When the pre-reactive complex for the oxidative addition reaction PtCl2(CO) + PH3 → PtH(PH2)Cl2(CO) in the gas phase (S = 0) is calculated with PW6B95-D3(BJ)//ωB97X-D3(BJ) (remark: not checked against measurements), the enthalpy at 298 K relative to the separated reactants is -190.5 kJ/mol.
When an ordered monolayer of the thiol C6HF5S (R-SH → RS* + ½ H2, R = pentafluorophenyl) on bare W(110) (3.54 molecules per nm², 2 per cell) is calculated with rev-vdW-DF2 (remark: this kind of calculation missed its lab check; such tilts were far too large; a packing with broken molecules is lower, so the layer may not last), the mean tilt of the tails from the surface normal is 23.5 degrees.
When a scandium–silicon defect pair (Sc_{Ga}–Si_{Ga}) in gallium nitride (GaN) (C1 geometry, q = +1) is calculated with PBEsol at r²SCAN's lattice, the mean distance from Si to 4 N neighbours (for the defect's Si) is 1.784 Å.
We ran HSE on a carbon–zinc defect pair (C_{O}–Zn_{Ga}) in β-Ga2O3 (C2/m, No. 12) (charge 0, spin 1/2, on the Ga site with 4 O at a mean 1.84 Å and the O site with 3 Ga at a mean 1.87 Å, about C1 symmetry, nucleus: O with 1 Zn at 1.95 Å and 3 Ga at 1.97 to 2.02 Å, 2.92 Å from the atom with the most spin) and found that its net p spin on the atom (in its PAW sphere) is 0.027 electrons.
We ran DD-r²SCAN on an antimony-on-lanthanum substitution in hexagonal La2O3 (P-3m1, No. 164) (spin state with total moment 0 μB for defect charge +2 and 1 μB for defect charge +1, metastable form of the defect at charge +1) (remark: one charge is never the lowest (negative U); such values missed their lab check) and found that its vertical emission energy if radiative (electron capture at charge +2) is 0.45 eV and its vertical photoionization energy (electron release from charge +1) is 4.83 eV.
When the aqueous conversion of [Y(C3H2O4)(OH)(H2O)4] (pentagonal bipyramidal, singlet, ligand bound by 2 carboxyl O) to [Y(C3H2O4)(OH)(H2O)6] (dodecahedral, singlet, ligand bound by 1 carboxyl O) (balanced by liquid water; ligand, in any protonation state: malonate) is calculated with ωB97M-V/SMD//B3LYP-D4 with no outer waters (remark: not checked against measurements), the standard Gibbs energy change at 25 °C is 23.7 kJ/mol.
When a surface Ru atom (bonded to H and 9 Ru, and to C of the adsorbate; level with the adsorbate-free surface's top heavy atom; one of 2 alike) beside intact adsorbed Pt(MeCp)Me3 on bare Ru(0001) slab (surface coverage 0.99 nm⁻²) is calculated with r²SCAN ΔSCF on r²SCAN+rVV10 geometries (remark: its lab check passed, but had no case like this; partly dissociated, with a bond stretched by over 18%; at best metastable, as a reacted form is lower), the core-level Ru 3d5/2 binding energy (from the Fermi level, calibrated to one measured line) is 279.72 eV, the core-level Ru 3d5/2 binding-energy shift (relative to the substrate's own line) is -0.27 eV, the initial-state part of the Ru 3d5/2 shift (relative to the substrate's own line) is -0.24 eV and the final-state (screening) part of the Ru 3d5/2 shift (relative to the substrate's own line) is -0.03 eV.
We ran HSE on a chromium-on-zirconium substitution in zircon (ZrSiO4) and found that its distance from the Cr atom to its nearest neighbour, O (charge -2) is 2.14 Å and its displacement of the Cr atom from the lattice site (charge -2) is 0.01 Å.
When an ordered monolayer of the carboxylic acid C7H6O2 (R-COOH → RCOO* + ½ H2, R = phenyl) on bare (100) surface of TiC (coverage 4.29 molecules nm⁻², 2 per surface cell) is calculated with rev-vdW-DF2, the mean number of bonds to the surface is 2 per molecule and the mean bond length from the molecule's O to the surface's Ti is 2.05 Å.
When Cl on N's site in BN (F-43m) (neutral) is calculated with r²SCAN, the distance from Cl to B (the nearest B) is 1.82 Å, the stretching force constant between Cl and B (the nearest B) is 8.8 eV/Å², the distance from Cl to B (the 2nd to 3rd nearest B) is 1.83 Å, the stretching force constant between Cl and B (the 2nd to 3rd nearest B) is 7.6 eV/Å², the distance from Cl to B (the 4th nearest B) is 2.24 Å and the stretching force constant between Cl and B (the 4th nearest B) is 4.3 eV/Å².
We ran PBEsol on HSE06 geometries on an O vacancy with added H (charge +3; 1.6 Å into the amorphous SiO2 from the interface at the Ga face (0001) of GaN; nearest its centre are H at 0.0 Å, O at 1.0 Å and O at 1.9 Å) in a stack of SiO2/GaN structure with polar interfaces (remark: atoms' shifts narrowly missed their lab check; one small model of the interface; atoms move off their sites; the passivant doesn't stay bonded at the defect) and found that its initial-state O 1s binding-energy shift caused by the defect (one atom 2.7 Å from the defect's centre) is 1.32 eV, its initial-state O 1s binding-energy shift caused by the defect (one atom 2.8 Å from the defect's centre) is 1.80 eV, its initial-state Si 2p binding-energy shift caused by the defect (one atom 2.9 Å from the defect's centre) is 1.79 eV, its initial-state O 1s binding-energy shift caused by the defect (one atom 3.1 Å from the defect's centre) is 1.97 eV, its initial-state N 1s binding-energy shift caused by the defect (one atom 3.2 Å from the defect's centre) is 1.17 eV and its initial-state O 1s binding-energy shift caused by the defect (one atom 3.4 Å from the defect's centre, the lower in value of 2 sorts there) is 1.40 eV.
We ran HSE06-D3//r²SCAN+rVV10 on acetic acid adsorbed on bare Ge(111), with adatoms and rest atoms (2×2) (coverage 0.60 per nm², reacted: 1 of its O on 1 Ge, 1 of its C on 1 Ge, inserted into a surface bond, and in the surface 1 Ge-Ge bond opened) (remark: the same calculation in r2SCAN+rVV10 missed its lab check; other products may be lower) and found that its reactive adsorption energy from the gas (negative if exothermic) is -0.50 eV.
We ran optB86b-vdW on r²SCAN geometries on a lithium substitutional in Nb (Im-3m, No. 229) (remark: not checked against measurements) and found that its solution energy (against bulk Li) is 1.36 eV.
We ran r²SCAN ΔSCF on r²SCAN+rVV10 geometries on a surface Zr atom (bonded to 6 O, and to O of the adsorbate; 1.2 Å below the adsorbate-free surface's top heavy atom) beside intact adsorbed AlMe2(OiPr) on hydroxylated m-ZrO2(-111) at a bridging OH coverage of 4.5 nm⁻² (surface coverage 0.75 nm⁻²) (remark: its lab check passed, but had no case like this; its calibration, in a metal, may not carry over; a bond of the surface opens; less sure for a transition metal in a compound) and found that its core-level Zr 3d5/2 binding energy (from the vacuum level of the adsorbate-free surface, calibrated to one measured line) is 186.30 eV.
We ran r²SCAN+rVV10 on a gain peak (mostly the antisymmetric Ge-H stretch of GeH3 bonded to Ge) in the infrared difference spectrum (after less before, reacting groups only, field normal to the surface, 20 cm-1 line width) of the step Ge2H6(g) → Ge2H5* + H* (at the two atoms of one dimer (bare Si and bare Si)) on Si(001)-2×1 with adsorbed H on all spectator sites (cell covering 2.4 square nanometres) (remark: the product may have lower forms) and found that its harmonic wavenumber is 2148 cm-1.
When the aqueous cleavage of the Ge-H bond of Ge(GeH3)(SiH3)2-H (a cluster model of SiGe) by OH⁻ (3 further explicit waters, etchant at 1 mol/L, direct path with no adduct) is calculated with ωB97M-V/SMD//B3LYP-D4 (remark: this method missed its lab check; ωB97M-V's barriers for Ge and SiGe are far above those from measured etch rates), the gas-phase electronic part of the Gibbs energy barrier at 25 °C is 53.0 kJ/mol, the continuum solvation part of the Gibbs energy barrier at 25 °C is 31.9 kJ/mol, the zero-point part of the Gibbs energy barrier at 25 °C is -4.5 kJ/mol, the thermal enthalpy part of the Gibbs energy barrier at 25 °C is 1.1 kJ/mol and the entropic (-TΔS) part of the Gibbs energy barrier at 25 °C is 52.6 kJ/mol.